First-principles data

[HSE06 (relaxed in HSE06)] O-site N dopant in a-InGaZnO4 (3 K/ps quench), O site, original bond lengths Ga–O 1.85 Å, Zn–O 1.97 and 2.14 Å, In–O 2.21 Å (remark: a learned potential made the glass; not checked against measurements, and a related check on crystals missed; one site in one model; includes a lasting rearrangement of the glass): (+1/0) defect level below the bottom of the conduction band = 1.21 eV, (+1/−1) defect level above the top of the valence band = 1.48 eV, (+1/0) defect level above the top of the valence band = 1.38 eV